| crystal | symmetry | system | functional | remark | result |
|---|---|---|---|---|---|
| cubic IrAl | Pm-3m | interstitial S, p(H2S) = p(H2) = 1 bar, assuming no compound formation | DFT-r2SCAN | not checked against measurements; the real crystal is probably full of vacancies, unlike this ideal one; the small cell strains the interstitial, raising its energy | log₁₀ solubility of S (S/host atomic ratio) at 100 °C -97.9; log₁₀ solubility of S (S/host atomic ratio) at 400 °C -55.2; log₁₀ solubility of S (S/host atomic ratio) at 800 °C -35.3 |
| InGaZnO4 (amorphous, quench rate = 3 K/ps) | - | O atom (bonded to 1 In and 3 Zn; 3.66 Å from the defect) at an O vacancy (charge +2; the missing O was bonded to 2 Ga and 2 Zn; nearest metals Ga at 2.1 Å, Zn at 2.2 Å, Zn at 2.3 Å, Ga at 2.3 Å and In at 3.4 Å) | DFT-r2SCAN | not checked against measurements; a learned potential made the glass; without the cell's charged background, about 0.2 eV higher per unit of positive charge; with the core hole its sign may differ | initial-state ΔBE(O 1s) vs. the O mean in the defect-free film -0.25 eV; change in the atom's initial-state O 1s binding energy on introducing the defect 0.20 eV |
| bare Co(0001) | - | C atom (in C6H6N; bonded to H and 2 C, and to Co of the surface; one of 2 alike) of the adsorbed product of the step aniline → NHPh* + H* (aniline dissociates at a bond to H), coverage 1.19 per nm² | PBEsol ΔSCF on r²SCAN+rVV10 geometries | its lab check passed, but had no case like this; the product may have lower forms | C 1s XPS peak position on a Fermi-referenced binding-energy scale calibrated with one measured line 284.40 eV |
| adsorbate-free α-Fe2O3(01-12) | - | reaction Fe* + NbF5(g) → [1 Nb in Fe's place, with 2 F adsorbed]* + FeF3(g) at a top Fe atom (originally bonded to 5 O), cell area 1.35 nm² | r²SCAN+rVV10 | not checked against measurements | reaction energy of the conversion 0.26 eV |
| adatom of Mo on free-standing monolayer MoS2 (2H) under 2% biaxial compression | - | - | DFT-HSE06 | the same atoms are lower as another defect; such sites, shapes and spins missed their lab check | net spin magnetic moment (q = +1) 5 Bohr magnetons; net spin magnetic moment (q = 0) 6 Bohr magnetons; net spin magnetic moment (q = -1) 3 Bohr magnetons |
| single Rh atom adsorbed on Rh(111) with 4.0 preadsorbed I atoms per nm² | - | A = 1.01 nm² | optB88-vdW//rev-vdW-DF2 | the same calculation in rev-vdW-DF2 missed its lab check on clean surfaces | formation energy with respect to Rh(s) 1.12 eV; weakening of adsorption relative to the clean surface (positive if weaker) -0.35 eV |
| gas-phase dissociative electron attachment e⁻ + Ga(MeCp) → Ga + MeCp⁻ | - | - | B2GP-PLYP-D3(BJ)//ωB97X-D3(BJ) | not checked against measurements | thermodynamic energy threshold E_thr at 0 K 1.98 eV |
| the gas-phase dissociation [(AlBr3)2]⁺ → AlBr3⁺ + AlBr3 | - | - | ωB97M-V//ωB97X-D3(BJ) | not checked against measurements | dissociation energy at 0 K 2.03 eV |
| NH3 adsorbed on fluorinated wurtzite ZnO(0001), with 5.6 bridging F per nm² | - | coverage 0.92 per nm², intact | r²SCAN+rVV10 | not checked against measurements; the slab has an unscreened polarization field; a bond of the surface opens | adsorption energy E_ads (negative = exothermic) -1.39 eV |
| a-SiO2 (4.1 OH/nm²) | - | reaction O-[C3H9Si]* + RuCp2 → O-Ru(C5H5)* + [C3H9Si]C5H5 (RuCp2 = bis(cyclopentadienyl)ruthenium) at a full inhibitor layer of (dimethylamino)trimethylsilane (bound by SiMe3(NMe2) + H* → SiC3H9* + C2H7N; 2.8 per nm²), 1.45 nm² slab cell, gas phase at 10 Pa | transition-state theory on HSE06-D3(BJ)//r²SCAN+rVV10 | not checked against measurements; a higher saddle may lie on the way; one patch of a glass that a learned potential made; the slab has a lower form; with estimated vibrations | base-10 logarithm of the unimolecular rate constant from the adsorbed state in s⁻¹ at 250 °C -30.1 |
| a-InGaO (In:Ga = 1:1) | - | O vacancy holding one H (charge -1; with two electrons trapped on metals) | DFT-r2SCAN | not checked against measurements; a learned potential made the glass; without the cell's charged background, about 0.2 eV higher per unit of positive charge; with the core hole its sign may differ; some sites may ionize in a larger cell; most sites are probably less stable than at charge +1 | initial-state ΔE_B(O 1s) (mean for the defect's O neighbors within 4 Å, referenced to the same atoms in the defect-free cell, averaged over 10 sites) -0.06 eV; initial-state O 1s binding energy shift (averaged over O atoms within 4 Å of the defect, relative to the same atoms in the defect-free structure, minimum of 10 sites) -0.16 eV; highest of 10 per-site averages of the initial-state O 1s XPS binding energy shift for oxygen within 4 Å of the defect, with respect to the same atoms in its absence 0.04 eV |
| O vacancy near the amorphous Al2O3/amorphous InGa3Zn2O8 interface | - | depth in a-InGa3Zn2O8 = 4.9 Å, relative to interface 1 | DFT-r2SCAN | one site in one model; shallow levels aren't counted; a lower structure may be missing | most stable charge state over the full E_F range of the a-InGa3Zn2O8 bandgap 2 e |
| vapor-phase ligand metathesis of PtCl2(CO)2 with AlH(CH3)2 giving PtHCl(CO)2 and Al(CH3)2Cl | - | - | r²SCAN-D4//ωB97X-D3(BJ) | not checked against measurements | enthalpy change of the reaction at 298 K -145.9 kJ mol⁻¹ |
| one H2 molecule on free-standing monolayer h-BN with a ten-atom hole (two fused rings) whose 8 rim atoms each carry one H | - | the relaxed defect's two sides differ, and one is called the upper, in its physisorption well on the upper side | r²SCAN+rVV10 | - | largest sheet-atom displacement 0.43 Å; M_tot (spin) 0.00 Bohr magnetons |
| adsorbed cobalt cluster of 2 atoms on clean InP(110) | - | most stable structure found, including reactions with the surface | DFT-PBEsol | the same calculation in r2SCAN+rVV10 missed its lab check; an atom lies within the surface; it reacts with the surface, and a lower structure may well be missing | E_b/n relative to isolated adatoms (positive = attractive) 1.12 eV; energy per atom above the bulk-metal reference 0.77 eV; cluster binding energy per atom with respect to atoms in vacuum (> 0 if bound) 5.05 eV |
| fourth transition state in the aqueous cleavage of the Si-O bond of Si(OSiH3)2F-OSiH3 (a cluster model of SiO2) by F⁻ | - | 3 further explicit waters, etchant at 1 mol/L, associative path; at this point: Si-O breaks | B3LYP-D4/C-PCM | - | Si–O_LG distance (LG: leaving group) 2.284 Å; abs(ν_imag) 59 1/cm |
| TiSi2(001) (Strukturbericht C54, clean surface) | - | surface Ti atom (bonded to H and 8 Si, and to Si of the adsorbate; level with the adsorbate-free surface's top heavy atom) beside reacted SiH2Cl2 (split into SiH2 (on Si and Ti) and 2 × Cl (on Ti)), coverage = 0.64/nm2 | r²SCAN ΔSCF on r²SCAN+rVV10 geometries | its lab check passed, but had no case like this; the thin slab distorts; the surface is metastable, as it has a lower form; other products may be lower | Ti 2p3/2 binding energy shift relative to the substrate peak 0.48 eV; Ti 2p3/2 core-level shift excluding final-state screening, relative to the same line of the substrate 0.78 eV; Ti 2p3/2 XPS shift due to final-state effects, measured from the substrate's own peak -0.30 eV |
| zinc-blende GeSi | F-43m | Li on Si's site | DFT-r2SCAN | this charge state isn't settled | shortest Li–Ge bond length, q = -1 2.32 Å; distance of the Li atom from the lattice site, charge -1 0.26 Å |
| 3C-SiC | F-43m | Fe on Si's site, charge +1, 1 unpaired electron, no free-carrier scattering, 1e20 defects/cm³ | HSE06 (partly with r²SCAN force constants) + T-matrix and Boltzmann transport | the same calculation in r2SCAN missed its lab check on dopants that give free carriers; the defect's scattering is probably a little low; leaves out scattering by the defect's spin or reorientation; may not be converged in the phonon mesh; from a small supercell, whose images affect the defect strongly | lattice thermal conductivity κ_L at room temperature including only the force-constant perturbation of the defect 358 W/mK |
| layered hexagonal AlN, held flat | - | coherent with the wurtzite (0001) plane under 0% biaxial strain | r²SCAN+rVV10 | not checked against measurements | lattice constant a 3.104 Å; lattice constant c 4.389 Å |
| Ge-doped polar orthorhombic ZrO2 (Pca2₁) with Ge on 9.38% of cation sites | - | σ = 0, single SQS configuration, Zr29Ge3O64 | DFT-PBEsol | not checked against measurements | direction-averaged optical permittivity 5.42 |
| gas-phase reaction InMeCl2 → InMeCl + Cl | - | - | a collision-limit estimate on PBE0-D3(BJ) | not checked against measurements | log10 k_∞ (s⁻¹), upper bound, 200 °C -24.5; log10 k_∞ (s⁻¹), upper bound, 300 °C -17.2; log10 k_∞ (s⁻¹), upper bound, 400 °C -12.1 |
| orthorhombic MgNiGe | Pnma | single-crystalline, (100) top surface, I ∥ [010], specularity parameter p = 0 at all surfaces | r²SCAN + a Boltzmann size-effect model | not checked against measurements; its bulk resistivity comes from a calculation that missed its lab check | resistivity of a 5 nm wide square wire at 295 K 30.3 μΩ-cm; resistivity of a 10 nm wide square wire at 295 K 21.4 μΩ-cm; resistivity of a 20 nm wide square wire at 295 K 16.9 μΩ-cm |
| FeSi-type RhSn | - | DFT-r2SCAN optimised crystal structure | r²SCAN + spin-orbit coupling | - | ⟨v_F⟩ 3.26 ×10⁵ m/s |
| the aqueous cleavage of the Si-O bond of SiF2-O in the ring SiF2O(SiH2O)2 (a cluster model of strained SiO2) by F⁻ | - | 3 further explicit waters, etchant at 1 mol/L, associative path | ωB97M-V/SMD//B3LYP-D4 | this method missed its lab check | Gibbs free energy barrier at 25 °C (largest rise from the reactants or any preceding minimum) 38.9 kJ mol⁻¹; decadic logarithm of the Eyring–Polanyi rate per bond in s⁻¹ at 25 °C with etchant at 1 mol dm⁻³ 6.0; log10 of the bimolecular Eyring rate constant per bond (L mol⁻¹ s⁻¹, 25 °C, dilute limit) 7.7 |
| isolated W adatom on W-doped Mo(110) (25% substitution in the first layer) | - | - | transition-state theory on r²SCAN+rVV10 | not checked against measurements; the added element's arrangement is assumed | Γ_hop per path in the easiest direction at 25 °C 0.064 s⁻¹; Γ_hop per path in the easiest direction at 100 °C 31 s⁻¹; Γ_hop per path in the easiest direction at 250 °C 36000 s⁻¹; Γ_hop per path in the easiest direction at 400 °C 1.8e+06 s⁻¹ |
| the gas-phase dissociative electron attachment e⁻ + Rh(MeCp) → Rh + MeCp⁻ | - | - | CCSD(T)//ωB97X-D3(BJ) | not checked against measurements; a ground state's spin is unsure; an atom's spin-orbit lowering may be too small | thermodynamic energy threshold E_thr at 0 K 1.59 eV |
| [BiF(H2O)7]²⁺(aq) | - | spin singlet, dodecahedral coordination | B3LYP-D4/C-PCM with no outer waters | - | bond distance R(Bi–F) 2.156 Å; shortest Bi–O(water) distance 2.522 Å; longest Bi–water bond distance 2.712 Å |
| β-Si3N4(0001) with 6.0 × 10¹⁴ NH2/cm² and 6.0 × 10¹⁴ NH/cm² | - | etch step (*N)2(*NH)Sn(NH2) + HF(g) + H2O(g) → (*N)2(*NH)SnF + H2O(g) + NH3(g) (HF replacing NH2, with H2O as the proton's relay; Sn in place of the reacting Si atom), in-plane cell area of 1.50 nm² | RPBE//r²SCAN+rVV10 | not checked against measurements | ΔE_ads of the co-adsorbed reactant pair (negative if favorable) -0.79 eV; reaction energy from separated reactants to separated products -0.83 eV; energy of the adsorbed products relative to the separated reactants -1.13 eV; desorption energy E_des of both gas-phase products 0.30 eV |
| zinc blende AlN with Mg on 12.5% of the cation sites and Hf on 12.5% of the cation sites | - | stress-free, one quasi-random Al36Mg6Hf6N48 cell | HSE06 on r²SCAN+rVV10 geometries | not checked against measurements | relative energy (wurtzite phase = 0) 57.5 meV per formula unit |
| CH4/NiAl(110), clean surface | - | molecularly adsorbed at 1.08 per nm² | vdW-DF2 | the same calculation in r2SCAN+rVV10 missed its lab check | adsorption energy E_ads (negative = exothermic) -0.12 eV |
| reaction CpH* → (Cp)* + H* on N-terminated ε-TaN(10-11) | - | - | r²SCAN+rVV10//rev-vdW-DF2 | not checked against measurements | reaction energy at infinite separation of the adsorbed species -0.66 eV |